Task: estimate the hybrid DFT (HSE06) result for the Fe interstitial in zinc-blende Si<sub>0.5</sub>Ge<sub>0.5</sub> (an ordered alloy, charge 0, spin 1, about Td symmetry, nucleus: Si with 4 Ge at 2.40 Å, 8.2 Å from the atom with the most spin, mean of 24 alike) (remark: the isotropic part lacks core polarization).
Answer: isotropic ²⁹Si hyperfine coupling a 1.02 MHz and axial ²⁹Si hyperfine coupling b (A∥ = a + 2b) -0.06 MHz

Q: What does r2SCAN + Boltzmann transport with a constant relaxation time give for MgIr<sub>3</sub>Si<sub>7</sub> [R-3c] (r2SCAN structure) (remark: this method missed its lab check on Hall coefficients for a constant mean free path)?
A: The ordinary weak-field Hall coefficient at 295 K (negative if electron-like) (field along a) is 7.84 ×10⁻¹⁰ m³/C, the ordinary weak-field Hall coefficient at 295 K (negative if electron-like) (field along c) is 9.86 ×10⁻¹⁰ m³/C and the ordinary weak-field Hall coefficient at 295 K (negative if electron-like) (averaged over directions) is 8.51 ×10⁻¹⁰ m³/C.

Q: What does RPBE ΔSCF on r2SCAN+rVV10 geometries give for a C atom (bonded to H and 2 C; the 2nd highest in binding energy of 3 such; one of 6 alike) of gaseous triphenylbismuth (BiPh3) (isolated molecule) (remark: its lab check passed, but lacked some of these elements)?
A: The core-level C 1s binding energy (from the vacuum level, calibrated to one measured line) is 289.78 eV and the core-level C 1s binding-energy shift (relative to C bonded to 4 H in gaseous CH4) is -1.06 eV.

Q: What does PBE0-D3(BJ)//ωB97X-D3(BJ) give for the gas-phase dissociative electron attachment e⁻ + TaCpCl4 → TaCl4 + Cp⁻ (remark: not checked against measurements)?
A: The thermochemical threshold energy at 0 K is 1.17 eV.

Q: What does detailed balance with unit sticking on r2SCAN+rVV10//rev-vdW-DF2 give for SiF<sub>2</sub>I<sub>2</sub>* on the Si-terminated RhSi(011) surface (MnP structure type, axes b < a < c) (remark: the same calculation in rev-vdW-DF2 missed its lab check on binding energies)?
A: The log10 of the desorption rate constant in s⁻¹ (200 °C) is 9.7, the log10 of the desorption rate constant in s⁻¹ (300 °C) is 10.9 and the log10 of the desorption rate constant in s⁻¹ (400 °C) is 11.7.

Q: What does rev-vdW-DF2 give for surface-bound Al(CH<sub>3</sub>)<sub>2</sub>F on aluminum-terminated Al<sub>3</sub>Ti(110) (remark: this method missed its lab check; some starts fell apart, so it may be short-lived)?
A: The adsorption energy (negative if bound) is -1.33 eV and the formation energy (against Al(s), CH4(g), HF(g) and H2(g)) is -1.43 eV.

Q: What does rev-vdW-DF2 give for cyclo[CCH<sub>2</sub>CHCHCHCHCH<sub>2</sub>CH](ads) → cyclo[CCH<sub>2</sub>CHCHCHCHCHCH](ads) + H(ads) on the Al-terminated (001) surface of θ-CuAl<sub>2</sub>?
A: The C-H distance in the transition state (breaking bond) is 1.51 Å, the magnitude of the transition state's imaginary frequency (rigid slab) is 1068 cm-1, the net Bader charge on the adsorbate in the transition state is -3.03 e and the zero-point correction to the forward barrier is -0.20 eV.

Q: What does optB88-vdW//r2SCAN+rVV10 give for the reaction acetone → acetone* (bound by its C and its O) on amorphous Al2O3 with 7.2 OH per nm² (1.11 nm² cell) (remark: r2SCAN+rVV10 missed its lab check on barriers; a lower path may exist; includes a surface proton's move; one patch of a glass that a learned potential made; the slab has a lower form)?
A: The activation barrier (from the adsorbed state) is 1.13 eV.